Task: estimate the PBEsol ΔSCF on r2SCAN+rVV10 geometries result for a surface Al atom (bonded to 9 Al, and to C of the adsorbate; 0.1 Å above the adsorbate-free surface's top heavy atom) beside the adsorbed product of the step CoCp(CO)2 → Co(C5H5)(CO)* + CO* on clean Al(111) (0.91 nm⁻² coverage) (remark: its lab check passed, but had no case like this; the product may have lower forms).
Answer: core-level Al 2p3/2 binding energy (from the Fermi level, calibrated to one measured line) 72.90 eV and core-level Al 2p3/2 binding-energy shift (relative to the substrate's own line) 0.25 eV

Q: What does PBEsol ΔSCF on r2SCAN+rVV10 geometries give for a surface Al atom (bonded to 3 N and F; 1.8 Å below the adsorbate-free surface's top heavy atom) beside intact adsorbed acetic acid on AlN(0001) with a 3:4 ratio of adsorbed F to top-layer Al (1.00 nm⁻² coverage) (remark: its lab check passed, but had no case like this; the slab has an unscreened polarization field; the slab's own field lowers the top's lines by roughly 0.55 eV against the substrate's; its calibration, in a metal, may not carry over; a bond of the surface opens)?
A: The core-level Al 2p3/2 binding energy (from the vacuum level of the adsorbate-free surface, calibrated to one measured line) is 80.72 eV.